First-principles data

Task: estimate the HSE06 on r²SCAN geometries result for an O atom (bonded to 2 Ga and 1 Zn; 3.60 Å from the defect) at an O vacancy (charge 0; the missing O was bonded to 1 Ga and 2 Zn; nearest metals Zn at 1.7 Å, Ga at 1.9 Å, Zn at 2.5 Å, Zn at 3.3 Å and Ga at 3.8 Å) in InGaZnO₄ (amorphous, low density, 5.53 g/cm³) (remark: such values missed their lab check; a learned potential made the glass; it may ionize in a larger cell).
Answer: oxygen-17 quadrupolar coupling C_Q 5.14 MHz

Task: estimate the DFT-r2SCAN result for an O atom (bonded to 1 In and 2 Ga at 1.86 to 2.19 Å) (the lower in coupling of 2 such) in amorphous 2:1:1 indium-gallium-zinc oxide (quenched sample no. 6, free of defects) (remark: such values missed their lab check; a learned potential made the glass).
Answer: oxygen-17 quadrupolar coupling C_Q 3.90 MHz and EFG tensor asymmetry 0.47